formula  space group  theory  result
CoRbBr2F  P21/m, no. 11  r²SCAN+U+rVV10  mean Bader basin volume V_Bader of Rb 27.0 Å3; mean Bader basin volume V_Bader of Co 11.4 Å3; mean Bader basin volume V_Bader of Br 34.0 Å3; mean Bader basin volume V_Bader of F 16.1 Å3
SrRhCu  C2/m  r²SCAN  mean Bader basin volume V_Bader of Sr 19.6 Å3; mean Bader basin volume V_Bader of Rh 26.7 Å3; mean Bader basin volume V_Bader of Cu 17.9 Å3
ScAsO3  C2/c, no. 15  r²SCAN  mean Bader basin volume V_Bader of Sc 8.8 Å3; mean Bader basin volume V_Bader of As 15.9 Å3; mean Bader basin volume V_Bader of O 14.5 Å3
Al2ZnPt9  P4/mmm, no. 123  r²SCAN  mean Bader basin volume V_Bader of Pt 17.4 Å3; mean Bader basin volume V_Bader of Zn 9.8 Å3; mean Bader basin volume V_Bader of Al 5.0 Å3
InRh2La6  C2/m, no. 12  r²SCAN  mean Bader basin volume V_Bader of La 27.7 Å3; mean Bader basin volume V_Bader of Rh 27.4 Å3; mean Bader basin volume V_Bader of In 46.3 Å3
Sc4P3Te  P63/mmc, no. 194  r²SCAN  mean Bader basin volume V_Bader of Sc 10.9 Å3; mean Bader basin volume V_Bader of P 27.8 Å3; mean Bader basin volume V_Bader of Te 35.0 Å3
Al3Ga3La2  P-6m2, no. 187  r²SCAN  mean Bader basin volume V_Bader of La 23.8 Å3; mean Bader basin volume V_Bader of Ga 23.5 Å3; mean Bader basin volume V_Bader of Al 19.0 Å3
AcCe2LaN4  P2/m, no. 10  r²SCAN  mean Bader basin volume V_Bader of La 20.4 Å3; mean Bader basin volume V_Bader of Ce 18.2 Å3; mean Bader basin volume V_Bader of Ac 22.8 Å3; mean Bader basin volume V_Bader of N 15.9 Å3